DFT results

With PBEsol, we obtain for the (112̄0) GeSi₃ surface (R3m) (11.6 Å film, hydrogen-capped) an ionization potential of 4.53 eV. Calculations on the (010) surface of PtPdSi2 (P21/m) (3.6 Å film) with PET-OMAD-S (machine-learned potential) yield a surface formation energy of 1.44 J/m2. Calculations on the (110) zircon-type yttrium arsenate surface (I4₁/amd) (5.0 Å film) with HSE06@PBE yield an E_vac − E_CBM of 3.38 eV. Calculations on the (100) surface of Zn3S2Se (Imm2) (7.7 Å film) with PBE0@PBE yield an ionization potential of 7.10 eV. With PBE, we obtain for a (100) film of hafnium titanate (HfTiO₄) (about 12 Å thick (on the ordered crystal's own axes), with Se for the outermost O) a calculated Eg of 1.31 eV. Calculations on chlorine at the sulfur position (ClS) (site 1 of 5) in Zn₆S₅Se (P3m1) (5% Cl) with PBEsol yield a calculated widest DOS gap near the Fermi level EF of 1.156 eV and a calculated ε(lowest unoccupied) − ε(highest occupied) of 0.000 eV. Calculations on a sheet of WMoO₄ (Cm) (1 layer) with PBE+D3(BJ) yield an E_vac − E_CBM of 5.40 eV. With PBEsol, we obtain for Cu₃In₂AlO₆ (C2/m) a wavenumber of the lowest-lying optical phonon at the Brillouin zone centre (negative if imaginary) of 81.03 cm⁻¹. Calculations on the (110) surface of CoFe3 (P4/mmm) (7.9 Å film) with PBEsol yield a mean nearest-neighbour distance of 2.387 angstrom, a slab thickness between the outermost nuclei of 5.938 angstrom and a separation of the closest pair of atoms of 2.342 angstrom. With rSCAN, we obtain for the (112̄0) WAlN₂ surface (P3m1) (5.9 Å film) a calculated direct gap Eg,dir of 0.507 eV. Calculations on ScIn₂N₃ (Cmc2₁) with r2SCAN yield a formation energy of -0.72 eV/atom. Calculations on B substituting for N (next to 6 Nb) in TaNb3N4 (P-6m2) (1 in 16) with vdW-DF-cx (remark: doubtful) yield an electronic density of states near the Fermi level (within about 0.4 eV) of 0.233 states/eV per atom.